{"compound": "KLiTe2", "space_group": "C2", "method": "r2SCAN+rVV10", "bulk modulus B_0 [GPa]": 20}